First-principles data

Q: What does DFT (PBE) give for the (110) surface of MoNiSi [F-43m] (5.9 Å film)?
A: The surface energy per unit area is 1.73 J/m^2.

Q: What does MACE-MPA-0 (machine-learned potential) give for the magnesium germanium nitride(11-20) surface [P3m1] (12.8 Å slab)?
A: The surface energy per unit area is 1.21 J/m^2.

Task: estimate the WC result for a (100) thin film of yttrium sesquioxide (thickness ≈ 11 Å).
Answer: EA 1.38 eV

Task: estimate the DFT (r2SCAN) result for NaLiGa2Te4 [I-4].
Answer: calculated band gap 2.08 eV

Task: estimate the DFT (PBEsol) result for the B20 manganese silicide(001) surface (6.7 Å slab).
Answer: average distance from each atom to its closest neighbor 2.333 Å, distance between the top and bottom atomic planes of the slab 5.271 Å and shortest interatomic contact 2.316 Å

Task: estimate the MACE-MPA-0 (machine-learned potential) result for the rock-salt tin monoarsenide(001) surface [Fm-3m] (17.1 Å slab).
Answer: surface energy per unit area 0.32 J/m^2

Q: What does optB88-vdW give for a nanosheet of 1T-hafnium(IV) sulfide [P-3m1] (3 monolayers)?
A: The ionization potential (IP) is 6.73 eV.

Q: What does MACE-MPA-0 (machine-learned potential) give for a neutral Na-on-Lu antisite in LuNaSSe [I41md] (32-atom cell, from the pure elements)?
A: The formation enthalpy is 3.38 eV.

Q: What does PBE0@PBE give for a neutral phosphorus-on-aluminum antisite in zinc-blende aluminum monophosphide [F-43m] (supercell size: 54 atoms) (remark: doubtful)?
A: The calculated largest energy gap near the Fermi level is 0.987 eV.
When undoped AlP (F-43m) is measured, the band gap is 2.45 eV (300 K).

Q: What does TASK give for cerium replacing lanthanum in lanthanum aluminium oxide [Imma] (Ce doping level: 25%) (remark: doubtful)?
A: The calculated HOMO-LUMO energy gap ΔE_HL is 0.073 eV.

Q: What does MACE-MPA-0 (machine-learned potential) give for SiGe3C4 [Pm-3m]?
A: The bulk elastic modulus is 187 GPa.

Task: estimate the DFT (PBE) result for a sheet of GeBiInTe4 [R3m] (2 layers) (remark: doubtful).
Answer: ionization potential (IP) 4.82 eV

Q: What does PBE0@PBE give for Sr2BaNa3P3 [Amm2]?
A: The calculated band gap is 2.70 eV.

Q: What does MACE-MPA-0 (machine-learned potential) give for AlIn3N4 [Pmmm]?
A: The atomic volume is 11.9 A^3/atom.

Task: estimate the revPBE result for a neutral vanadium-site vacancy in VTiO4 [P1] (supercell size: 36 atoms) (remark: doubtful).
Answer: DOS within ~0.4 eV of E_F 0.129 states/eV per atom and spin polarization around the Fermi energy 56.48 %

Q: What does DFT (r2SCAN) give for the cubic boron monoarsenide(110) surface (8.5 Å slab)?
A: The ionization potential (IP) is 5.40 eV.

Task: estimate the DFT (PBEsol) result for the (111) surface of Fe3Ge [Pm-3m] (4.1 Å film).
Answer: E_vac − E_F 4.83 eV

Task: estimate the DFT (PBEsol) result for the AlB2-type lutetium disilicide(11-20) surface (10.2 Å slab).
Answer: DOS within ~0.2 eV of E_F 0.336 states/eV per atom

Q: What does DFT (PBE) give for Ru2Pt2NiAl5 [P4mm]?
A: The a is 3.076 Å and the c-axis lattice parameter is 14.53 Å.

Task: estimate the PET-MAD-S 1.6+D3(BJ) (machine-learned potential) result for In2Al2As2SbP [Pm].
Answer: bulk elastic modulus 61 GPa

Task: estimate the PBE+D3(BJ) result for magnesium replacing antimony in Sb2Se2Te [R-3m] (Mg doping level: 12.5%).
Answer: a 4.060 Å, c-axis lattice parameter 28.52 Å, average of the 6 shortest interatomic distances from the doping site 2.873 Å and volume change per atom -2.514 %

Task: estimate the rev-vdW-DF2 result for GeSb2S4 [R3m].
Answer: enthalpy of formation -0.33 eV atom⁻¹

Task: estimate the PBE+D3(BJ) result for the Si3GeC2(010) surface [Cc] (10.1 Å slab).
Answer: ionization potential (IP) 4.90 eV

Task: estimate the PET-OMAD-S (machine-learned potential) result for BaCa2NBi [P4/mmm].
Answer: bulk elastic modulus 46 GPa